Simulation summary

| formula | symmetry | system | theory | remark | result | experiment |
|---|---|---|---|---|---|---|
| zinc diarsenide | Pna2$_{1}$ | - | GGA-PBEsol | - | orientationally averaged effective hole mass (harmonic average) 0.420 m₀ | ZnAs2 (monoclinic, P21/c): hole mass = 2.45 m_e |
| LiAlSnSe$_{4}$ | I$\bar{4}$ | - | r²SCAN | - | orientationally averaged effective hole mass (harmonic average) 0.519 m₀; median photon energy hν for optical transitions 5.655 eV | - |
| ordered In$_{0.4}$Al$_{0.6}$N | C2/m | (001) biaxial strain, ε$_{∥}$ = +2%, ε$_{⊥}$ = 0 | r²SCAN | - | orientationally averaged effective hole mass (harmonic average) 0.597 m₀; strain energy 12.51 meV/atom; mean in-plane stress (negative in compression) 9.795 GPa | - |
| InGa$_{3}$Al$_{3}$As$_{7}$ | R3m | (0001) plane strained biaxially by -0.75% | GGA-PBEsol | - | orientationally averaged effective hole mass (harmonic average) 0.169 m₀; strain energy 1.251 meV/atom; mean in-plane stress (negative in compression) -1.150 GPa | - |
| lead sulphide | Cmcm | under 8 GPa pressure | rev-vdW-DF2 | - | orientationally averaged effective hole mass (harmonic average) 0.163 m₀; median photon energy hν for optical transitions 2.930 eV | PbS (Fm-3m) at ambient pressure: hole mass = 0.1 m_e (approximate) |
| Pb2SnO4 | I4/mmm | at 3 GPa | vdW-DF-cx | doubtful | orientationally averaged effective hole mass (harmonic average) 0.462 m₀ | - |
| C$_{3}$H$_{5}$N$_{9}$ | P$\bar{1}$ | under 3 GPa pressure | GAM | doubtful | orientationally averaged effective hole mass (harmonic average) 4.741 m₀ | - |
| MgGa2SnO6 | R3 | - | HLE17 | - | orientationally averaged effective hole mass (harmonic average) 1.999 m₀ | - |
| ordered Sc$_{2}$S$_{1.5}$Te$_{1.5}$ | Cm | - | LDA | doubtful: the gap is so narrow that the bands may be inverted | orientationally averaged effective hole mass (harmonic average) 0.360 m₀ | - |
| Tl2Rb2TeSe | C2/c | - | GGA-PBEsol | - | orientationally averaged effective hole mass (harmonic average) 0.825 m₀ | - |
| GdYO$_{4}$ | Cm | using the LuYO$_{4}$ cell parameters | GGA-PBEsol | doubtful | orientationally averaged effective hole mass (harmonic average) 2.291 m₀ | - |
| Li$_{2}$Ge$_{2}$Se$_{3}$ | C2/m | - | LDA | - | orientationally averaged effective hole mass (harmonic average) 0.671 m₀ | - |
| W3S2Se2Te2 | P3m1 | at 1 GPa | rev-vdW-DF2 | - | orientationally averaged effective hole mass (harmonic average) 1.009 m₀ | - |
| tin(II) oxide | Pmn2$_{1}$ | [100]–[001] shear strain: +6.75% | rev-vdW-DF2 | - | orientationally averaged effective hole mass (harmonic average) 0.882 m₀; strain energy 6.378 meV/atom; shear stress component 1.570 GPa | - |
| PbH$_{3}$F$_{2}$NOS | P$\bar{1}$ | under 0.5 GPa pressure | r2SCAN+D3(BJ) | doubtful | orientationally averaged effective hole mass (harmonic average) 4.025 m₀ | - |
| ZrTeSe$_{4}$ | C2/m | - | r2SCAN+rVV10 | - | orientationally averaged effective hole mass (harmonic average) 0.178 m₀ | - |